Computed values

Calculations on K2 Se2 Zn1 in Ibam with r²SCAN yield a volume of 29.4 Å³ per atom.
Calculations on As_Zr in zirconium(IV) nitride (Zr3N4) in Pnma with the study of a defect (r²SCAN, against HSE06's band edges) yield a defect's formation energy in mid-gap, under the growth that favours it of 2.91 eV.
Calculations on a (210) slab of Co1 Mn1 P1 in Pnma with r²SCAN yield a work function of 4.52 eV.
Calculations on Mg1 Sb4 Se7 in P-3m1 with r²SCAN+rVV10 yield a theoretical band gap of 0.34 eV.
Calculations on Ge3 Mo2 Na3 O12 in Ia-3d with r²SCAN yield a density of 4.68 g/cm³, an energy above competing phases of 56 meV/atom, a cohesive energy of 4.97 eV/atom and a states at Fermi level of 0.24 per eV per atom.
With r²SCAN, we obtain for Sc2Mg4C in R-3m an energy of formation of -0.24 eV per atom.
Calculations on manganese(III) oxychloride (MnOCl) in P21/m with r²SCAN+rVV10 yield a volume of 16.4 Å³ per atom.
With r²SCAN, we obtain for Ca1 Cd1 P4 Si2 in I-4 a volume of 21.9 Å³ per atom.
With DFT-LDA, we obtain for a (100) slab of AuCd-type MoIr a surface energy of 3.03 J/m².
Calculations on Ca1 Mg4 Pd2 in P42/mnm with r²SCAN yield a bulk modulus of 56 GPa.
Calculations on Al1 C2 Th2 in I4/mmm with r²SCAN+rVV10 yield a volume of 18.5 Å³ per atom.
Calculations on a (10-11) slab of D019 Co3Pt with r²SCAN yield a surface energy of 2.36 J/m².
Calculations on CrCoP in Pnma with r²SCAN yield a net moment of 0.00 μB per atom.
With r²SCAN, we obtain for Ca1 O6 Sn1 Ti2 in Pmc21 a shear modulus of 45 GPa and a Young's modulus of 119 GPa.
With G0W0 with spin-orbit coupling, we obtain for Bi2 Ca4 O9 in P-3c1 a theoretical band gap of 3.62 eV.
With HSE, we obtain for Cu1 S3 Sb1 in R-3 a theoretical band gap of 0.87 eV.